Calculations on Al on Zr's site next to N on O's site in HfZrO4 (Pc) (polar orthorhombic phase, Hf and Zr in alternate (001) planes, charge +1, at a 3-fold site of O, C1 symmetry, local vibrational mode: the only one, mainly a stretch of O-N) with HSE06 at r2SCAN's lattice (remark: its lab check passed, but had no case like this) yield a harmonic wavenumber of 1001 cm-1.
With r2SCAN with half a core hole, we obtain for an O atom (neighbours Ga at 1.90 Å (which has 4 O), Ga at 1.90 Å (4 O), Ga at 1.95 Å (4 O); 2.37 Å from the defect) at an O vacancy (charge +2; the missing O was bonded to 2 Ga and 2 Zn; nearest metals Ga at 2.2 Å, Zn at 2.4 Å, Ga at 2.4 Å, Zn at 2.7 Å and Zn at 2.8 Å) in amorphous Ga-Zn mixed oxide with a molar Ga-to-Zn ratio of 2:1 (broadened by 1 eV, energy scale aligned to the experimental peak of ZnO) (remark: not checked against measurements; a learned potential made the glass) a peak cross-section of the O K-edge absorption (1st of 2 peaks) of 1.22 Mb and a peak cross-section of the O K-edge absorption (2nd of 2 peaks) of 0.88 Mb.
With RPBE//rev-vdW-DF2, we obtain for splitting of PtO(CH2CHCH2)* into co-products PtO* and CH2CHCH2* on the (111) face of platinum (remark: DFT didn't follow the whole path) an activation barrier from the adsorbed reactant of 0.65 eV.
Calculations on a magnesium–niobium defect pair (Mg_Hf–Nb_Hf) in baddeleyite-type HfO2 (charge -2, spin 1/2, about C1 symmetry, nucleus: O with 1 Nb at 2.04 Å and 2 Hf at 2.04 to 2.14 Å, 2.04 Å from the atom with the most spin) with hybrid DFT (HSE06) yield an isotropic ¹⁷O hyperfine coupling a of 2.60 MHz, an axial ¹⁷O hyperfine coupling b (A∥ = a + 2b) of -3.59 MHz, a quadrupole coupling eQVzz/h of ¹⁷O of -1.49 MHz, a field-gradient asymmetry η of 0.75, a net spin on the atom (in its Voronoi cell) of 0.029 electrons and a net p spin on the atom (in its PAW sphere) of 0.005 electrons.
With PBEsol ΔSCF on r2SCAN+rVV10 geometries, we obtain for a C atom (in C2H6In; bonded to 3 H and In) of reacted InMe3 (split into C2H6In (on Al and F) and CH3 (on Al)) on AlN(0001), with three F for every four top Al atoms (coverage 1.00 per nm²) (remark: not checked against measurements; the slab has an unscreened polarization field; other products may be lower) a core-level C 1s binding-energy shift (relative to C bonded to 3 H and In in gaseous InMe3) of 0.78 eV.
With LAK on r2SCAN geometries, we obtain for an O atom (bonded to 1 In and 2 Ga at 1.81 to 2.27 Å) in non-crystalline In–Ga–Zn oxide with [In]:[Ga]:[Zn] = 3:2:1 (pristine structure from quench run 6) (remark: such values missed their lab check; a learned potential made the glass) a quadrupole coupling C_Q of ¹⁷O of 4.29 MHz.
With LAK with a full core hole on r2SCAN geometries, we obtain for a hydroxyl's O at interstitial H (charge +1) in non-crystalline In–Ga–Zn oxide with [In]:[Ga]:[Zn] = 2:1:3 (remark: such values missed their lab check; a learned potential made the glass; some sites include a lasting rearrangement of the glass) a shift of the onset of the O K-edge absorption (relative to the same atom without the defect, mean over the 5 sites where it's bonded to 1 In, 1 Ga and 1 Zn) of 1.65 eV, a shift of the onset of the O K-edge absorption (relative to the same atom without the defect, mean over the 5 sites where it's bonded to 1 In and 2 Zn) of 1.92 eV, a shift of the onset of the O K-edge absorption (relative to the same atom without the defect, mean over the 5 sites where it's bonded to 3 Zn) of 2.10 eV, a shift of the centroid of the O K-edge absorption (relative to the same atom without the defect, mean over 29 sites) of 0.99 eV, a shift of the centroid of the O K-edge absorption (relative to the same atom without the defect, lowest of 29 sites) of 0.44 eV and a shift of the centroid of the O K-edge absorption (relative to the same atom without the defect, highest of 29 sites) of 1.43 eV.
With r2SCAN+rVV10, we obtain for Mo(CO)6(ads) on surface-fluorinated wurtzite-structure ZnO(10-10) with 11.9 F per 100 Å² (non-dissociative adsorption, θ = 0.75 nm⁻²) (remark: the surface is metastable, as it has a lower form) a net Bader charge on the adsorbate of 0.01 e and a vacuum level shift on adsorption of -0.32 eV.
Calculations on O atom transfer from adsorbed CH3CCHC(CH3)O to the Al-terminated Ni2Al3(10-11) surface, leaving CH3CCHCCH3* with RPBE//rev-vdW-DF2 (remark: not checked against measurements) yield a reaction energy (each species adsorbed separately) of -1.37 eV.
Calculations on a cerium substitutional (Ce_Si) in diamond cubic Si (Fd-3m) with hybrid DFT (HSE06) (remark: not converged with the cell's size; a charge may not be stable; not checked against measurements) yield an emission width at 300 K (hole capture at charge 0) of 0.24 eV.
With PBEsol on HSE06 geometries, we obtain for a scandium–tantalum defect pair (Sc_Zr–Ta_Zr) in monoclinic ZrO2 (charge -1, spin 1/2, about C1 symmetry, nucleus: Zr with 7 O at 2.06 to 2.26 Å, 3.47 Å from the atom with the most spin) a net spin on the atom (in its Voronoi cell) of 0.032 electrons.
Calculations on an O-vacancy defect near the HfO2(100) (orthorhombic)/SiO2 (amorphous) interface (site 4.5 Å deep in the orthorhombic HfO2 layer from interface 1, bound to 3 Hf atoms) with TASK (remark: one site in one model; a nearby site is lower; a lower state of another sort isn't counted; the same calculation in HSE06 missed its lab check) yield an effective correlation energy U (charge +1) of 0.62 eV.
Calculations on a foreign Ru atom on the (111) crystal face of cubic Ir (Fm-3m) ((332) vicinal, no reconstruction, step B (close-packed, triangular microfacet), 12.5 Å terraces, 1 Ru/8.1 Å of step) with r2SCAN+rVV10 on rescaled PBEsol geometries (remark: this method missed its lab check; relaxed with another moment than this method's; a lower electronic state may be missing) yield a binding energy to the step (from its best terrace site to its best step site, positive if it gathers at steps) of 0.11 eV, a change in the step energy per length (on moving the Ru from the terrace to the step) of -14 meV/Å, a log10 of the ratio of its best step site's occupancy to its best terrace site's (dilute Boltzmann estimate at 25 °C) of 1.9, a log10 of the ratio of its best step site's occupancy to its best terrace site's (dilute Boltzmann estimate at 200 °C) of 1.2 and a log10 of the ratio of its best step site's occupancy to its best terrace site's (dilute Boltzmann estimate at 400 °C) of 0.8.
Calculations on Cd on Sn's site in rutile SnO2 (P42/mnm) (net spin 3 μB at charge +1 and 2 μB at charge 0, in a metastable form at charge 0) with DD-r2SCAN + one-dimensional multiphonon theory with HSE06 coupling (remark: such values missed their lab check badly, and real capture can be far faster) yield a direct multiphonon capture cross-section at 300 K (hole capture at charge 0) of 6.3e-17 cm².
Calculations on an O atom (bonded to 2 In and 1 Ga; 2.89 Å from the defect) at an O vacancy (charge +2; the missing O was bonded to 1 In and 2 Ga; nearest metals Ga at 2.0 Å, In at 2.6 Å, Zn at 2.8 Å, Ga at 2.8 Å and Ga at 3.2 Å) in InGaZnO4 in a low-density amorphous state at 5.24 g/cm³ with LAK on r2SCAN geometries (remark: such values missed their lab check; a learned potential made the glass; includes a lasting rearrangement of the glass) yield a quadrupole coupling C_Q of ¹⁷O of 4.86 MHz.
With DFT (r2SCAN), we obtain for an O atom (bonded to 2 Ga and 2 Zn; 3.91 Å from the defect) at interstitial H (charge +1; as a hydroxyl; nearest metals Zn at 2.4 Å, Zn at 2.4 Å, Zn at 2.6 Å, Ga at 2.7 Å and Zn at 2.7 Å) in amorphous Ga-Zn mixed oxide with a molar Ga-to-Zn ratio of 1:1 (remark: not checked against measurements; a learned potential made the glass; includes a lasting rearrangement of the glass; without the cell's charged background, about 0.2 eV higher per unit of positive charge; with the core hole its sign may differ) an initial-state O 1s binding-energy shift (relative to its element's mean in the defect-free film) of 0.17 eV and an initial-state O 1s binding-energy shift (relative to the same atom without the defect) of -0.05 eV.
With rev-vdW-DF2, we obtain for an adlayer of atomic Si on Rh(100) (1.16 nm² cell) (remark: at best metastable in rev-vdW-DF2) a work function (16.3 per nm²) of 4.84 eV and a mean Bader charge per adsorbate (16.3 per nm²) of 0.42 e.
Calculations on gaseous MnCp(CO)2(PF3) (name: dicarbonyl(cyclopentadienyl)(trifluorophosphine)manganese) with ωB97X-D3(BJ) yield a shortest Mn-C distance (center to ligand) of 1.792 Å, a longest Mn-C distance (center to ligand) of 2.130 Å, a Mn-P distance of 2.074 Å, a C-Mn-C angle of 94 degrees, a C-Mn-Cp angle of 123 degrees and a C-Mn-P angle of 92 degrees.
Calculations on thermal ALD of ScSi on Sc/Si-terminated ScSi(010) (axes c < a < b) from Sc(Me-amd)Cp2, then Si2H6 (doses: 10 Pa for 2 s then 100 Pa for 10 s, with 5 s purges, Me-amd: N,N'-dimethylacetamidinate) with a mean-field microkinetic model on r2SCAN+rVV10//rev-vdW-DF2 (worse than guessing on published processes) (remark: this model missed its lab check; the model has no silicide that is richer in Si; the precursor already loosens a ligand as it lands; the model has no sink for the precursor's carbon, so any that stays limits growth; no growth of ScSi, with solid SiC favoured; that may be false, as this functional puts deposition too far uphill) yield a net Sc growth per cycle (100 °C) of 0.00 atoms/nm², a net Sc growth per cycle (200 °C) of 0.00 atoms/nm², a net Sc growth per cycle (300 °C) of 0.00 atoms/nm² and a net Sc growth per cycle (400 °C) of 0.00 atoms/nm².
With TASK on r2SCAN geometries, we obtain for ZnSe (F-43m) with As on 3.12% of the Se sites (6.9×10²⁰ cm⁻³) (periodic array of neutral dopants, at the undoped r2SCAN lattice, no spin-orbit coupling) (remark: not checked against measurements) a Fermi level below the valence band edge of 0.103 eV and a Fermi level below the conduction band edge of 2.778 eV.
With r2SCAN+rVV10//rev-vdW-DF2, we obtain for SiH3(ads) on (CH3)3CN-precovered Mo(321) with a (CH3)3CN areal density of 3.0 × 10^14 cm⁻² (periodic surface cell of 1.67 square nanometres) (remark: the same calculation in rev-vdW-DF2 missed its lab check on clean surfaces; the layer has a lower arrangement that the search missed; the search may have missed a lower arrangement of the layer) a formation energy (against SiH4(g) and H2(g)) of -2.88 eV.
Calculations on a regular Si-O bond adjacent to the SiO2/Si(001) interface (0.7 Å into the amorphous SiO2 from interface 1, total charge 0, reaction: among the atoms of Si-O + HCl, a step that breaks Cl-H and forms Si-Cl and O-H) with RPBE (remark: one path at one site in one model; not checked against measurements) yield an energy of the initial state relative to the neutral site alone and HCl in the gas of 0.36 eV and an energy of the final state relative to the neutral site alone and HCl in the gas of 1.95 eV.
With r2SCAN+rVV10, we obtain for atomic N adsorbed on Ge(110), with one H on each top Ge atom (coverage 0.74 per nm²) (remark: not checked against measurements; at best metastable, as a reacted form is lower in r2SCAN+rVV10; a bond of the surface opens) an adsorption energy (negative if bound) of -2.87 eV and an adsorption energy (against half a free N2 molecule) of 1.92 eV.
With HISS, we obtain for a V_O–2H complex near the SiO2/GaN(1-100) interface (z = 0.7 Å into amorphous SiO2, with z = 0 at interface 1) (remark: one site in one model; a metastable level in HSE06; the same calculation in HSE06 missed its lab check) a transition level above valence band of GaN (+1/0) of 1.98 eV.